We ran r2SCAN+SOC on half-Heusler VCoSb and found that its spin magnetization is 0.24 T. When VCoSb (F-43m) is measured, the saturation moment per atom is 0.06 μB (C1b, annealed at 850 C, weak itinerant ferromagnet, static magnetization).
When tetragonal NaOsCl6 (space group No. 84) is calculated with r2SCAN+rVV10, the site-averaged Os spin moment (incl. induced contributions) is 3 μ_B.
When monoclinic Sc2W4Zn3C3 (space group No. 15) is calculated with DFT (r2SCAN), the electric field gradient Vzz at Sc is 3.87 ×10²¹ V/m², the Sc quadrupolar asymmetry parameter ηQ is 0.37, the magnitude of e²qQ/h at the Sc site is 20.6 MHz and the highest ν_NQR(Sc) is 4.35 MHz.
We ran hybrid DFT (HSE06) on BaPb3S4 (space group Cmmm) and found that its calculated direct band gap is 1.36 eV, its calculated band gap with SOC is 0.67 eV and its calculated direct gap Eg,dir with spin-orbit coupling included is 0.67 eV.
We ran DFT (r2SCAN) on orthorhombic Cu2HgSiSe2S2 (space group No. 42) and found that its m*_DOS (electrons) is 0.16 m₀, its effective density of states in the conduction band at 300 K is 1.6e+18 cm⁻³, its gap to the next-higher conduction band is 1.59 eV, its hole effective mass is 0.93 m₀, its mdh* is 1.4 m₀ and its valence-band effective DOS at 300 K is 4.1e+19 cm⁻³.
When tetragonal Ba2Pt4AgGa3 (space group No. 115) is calculated with DFT (r2SCAN), the electric field gradient Vzz at Ba is -1.66 ×10²¹ V/m², the Ba quadrupolar asymmetry parameter ηQ is 0.08, the magnitude of e²qQ/h at the Ba site is 9.47 MHz, the highest ν_NQR(Ba) is 4.74 MHz, the electric field gradient Vzz at Ag is 3.18 ×10²¹ V/m² and the Ag quadrupolar asymmetry parameter ηQ is 0.00.
We ran r2SCAN+rVV10 on tetragonal Cs3NbCl7 (space group No. 127) and found that its average Cs Bader charge is 0.88 e, its average Nb Bader charge is 2.21 e and its average Cl Bader charge is -0.69 e.
When orthorhombic Mn3Ni2RhP3 (space group No. 38) is calculated with DFT (r2SCAN), the ρ × λ (worst axis) is 46.6 ×10⁻¹⁶ Ω m².
We ran r2SCAN+U+rVV10 shifted to the HSE06 gap on monoclinic MnFeCl6 (space group No. 12) and found that its index of refraction at 30° to the a-axis for a wavelength of 589 nm is 2.47, its b-axis refractive index at 589 nm is 2.48 and its 589 nm refractive index for polarization 49° off the c-axis is 2.54.
We ran DFT (r2SCAN) on LaScTaIr2 (space group I-4m2) and found that its width of the hyperbolic frequency range is 0.00 eV and its mean imaginary dielectric constant ε₂ due to interband transitions at wavelengths of 800 to 2500 nm is 34.
We ran hybrid DFT (HSE06) on Li5SbS4Cl2 (space group Amm2) and found that its calculated direct band gap is 3.39 eV, its calculated band gap with SOC is 3.31 eV and its calculated direct gap Eg,dir with spin-orbit coupling included is 3.39 eV.
When monoclinic Pb2SiSe4 (space group No. 14) is calculated with r2SCAN+rVV10, the m*_DOS (electrons) is 1.0 m₀, the effective density of states in the conduction band at 300 K is 2.6e+19 cm⁻³, the gap to the next-higher conduction band is 0.01 eV, the hole effective mass is 1.0 m₀, the mdh* is 2.5 m₀ and the valence-band effective DOS at 300 K is 1e+20 cm⁻³.
When alpha-Mg2P2O7 (space group No. 14) is calculated with DFT (r2SCAN), the shear modulus is 67.7 GPa, the Young's modulus of elasticity is 171 GPa, the Poisson ratio (ν) is 0.26, the crystal density is 3.09 g/cm^3, the bulk modulus of elasticity is 116 GPa and the A^U is 0.41. Measurements on it find a density of 3.058 g/cm³ (monoclinic).
We ran r2SCAN+U+rVV10 shifted to the HSE06 gap on rhombohedral Mg3CoCl8 (space group No. 166) and found that its n(0) is 1.73, its high-frequency dielectric constant ε∞ is 3.01, its refractive index n (λ = 589 nm) is 1.76, its long-wavelength Δn is 0.032, its Δn at 589 nm is 0.034 and its Abbe number (νd) is 48.
We ran DFT (r2SCAN) on Sc8P4S3 (space group C2/m) and found that its density of states at the Fermi level is 0.43 per eV per atom.
We ran r2SCAN+rVV10 shifted to the HSE06 gap on Cs4Tc6S13 (space group C2/c) and found that its n(0) is 2.84, its high-frequency dielectric constant ε∞ is 8.05, its refractive index n (λ = 589 nm) is 3.55, its long-wavelength Δn is 0.108, its Δn at 589 nm is 0.408 and its E_onset (direct absorption, α = 1/μm) is 1.76 eV.
When monoclinic Ti4C2ON (space group No. 10) is calculated with DFT (r2SCAN), the reflectivity for light of wavelength 450 nm is 30 %, the reflectivity for light of wavelength 550 nm is 31 %, the reflectivity for light of wavelength 633 nm is 46 % and the reflectivity for light of wavelength 650 nm is 50 %.
When monoclinic CaLaAl3O7 (space group No. 4) is calculated with hybrid DFT (HSE06), the calculated electronic band gap is 6.00 eV.
We ran r2SCAN+rVV10 on orthorhombic NaAgPbBr4 (space group No. 74) and found that its average Na Bader charge is 0.87 e, its average Ag Bader charge is 0.52 e, its average Pb Bader charge is 1.19 e and its average Br Bader charge is -0.64 e.
When tetragonal ZrMo3 (space group No. 123) is calculated with DFT (r2SCAN), the width of the hyperbolic frequency range is 0.00 eV and the mean imaginary dielectric constant ε₂ due to interband transitions at wavelengths of 800 to 2500 nm is 36.
When monoclinic Cs6HI3Cl2 (space group No. 12) is calculated with hybrid DFT (HSE06), the calculated electronic band gap is 4.31 eV.
We ran r2SCAN+rVV10 on monoclinic KHIF (space group No. 8) and found that its magnitude of e²qQ/h at the H site is 0.216 MHz, its highest ν_NQR(H) is 0.164 MHz, its electric field gradient Vzz at I is 12.8 ×10²¹ V/m², its I quadrupolar asymmetry parameter ηQ is 0.07, its magnitude of e²qQ/h at the I site is 212 MHz and its highest ν_NQR(I) is 63.7 MHz.
We ran r2SCAN+rVV10 on orthorhombic LiSrPaSe4 (space group No. 74) and found that its protactinium 6d occupation number per atom is 2.7, its protactinium 5f occupation number per atom is 1.7, its centroid of the occupied Pa 5f PDOS (E_VBM = 0) is -1.00 eV, its selenium 4p occupation number per atom is 4.7 and its centroid of the occupied Se 4p PDOS (E_VBM = 0) is -1.64 eV.
We ran r2SCAN shifted to the HSE06 gap on Ca2Nb3O8 (space group C2/m) and found that its n(0) is 2.61, its high-frequency dielectric constant ε∞ is 6.81, its refractive index n (λ = 589 nm) is 1.73, its long-wavelength Δn is 0.877, its Δn at 589 nm is 1.646 and its E_onset (direct absorption, α = 1/μm) is 1.38 eV.
We ran DFT (r2SCAN) on Eu2Hf2O7 (space group Fd-3m) and found that its K/μ is 1.76, its longitudinal sound velocity vL is 5.86 km/s, its shear-wave speed cs is 3.33 km/s, its mean acoustic wave velocity is 3.71 km/s, its Debye temperature θD is 464 K and its amorphous limit of the lattice thermal conductivity is 1.2 W/(m·K).
We ran r2SCAN+rVV10 on triclinic P15H (space group No. 2) and found that its E(VB) − E(VB−1) is 0.17 eV.
We ran DFT (r2SCAN) on monoclinic La6Co3Cu (space group No. 11) and found that its average La Bader charge is 0.96 e, its average Co Bader charge is -1.50 e and its average Cu Bader charge is -1.23 e.
When monoclinic Na9U3Si4O20F2 (space group No. 10) is calculated with r2SCAN+U, the heat of formation is -2.93 eV atom⁻¹.
When Y2ScAu2 (space group P4/mbm) is calculated with DFT (r2SCAN), the magnitude of the spin contribution to the scandium magnetic moment in the presence of SOC is 0.28 μ_B and the total spin magnetic moment with spin-orbit coupling is 0.87 μB per formula unit.
When orthorhombic Rb2NbI2Cl4 (space group No. 69) is calculated with hybrid DFT (HSE06), the calculated electronic band gap is 1.45 eV.
When rhombohedral CsPF6 (space group No. 166) is calculated with DFT (r2SCAN), the mh* (ab plane) is 14 m₀ and the c-axis hole mass mh,c is 8.8 m₀.
We ran DFT (r2SCAN) on tetragonal Zr2TiNbN (space group No. 123) and found that its absorption cross section per unit volume of a small sphere in water from 400 to 700 nm is 15 μm²/μm³ and its absorption cross section per unit volume of a small sphere in water from 700 to 1350 nm is 5.0 μm²/μm³.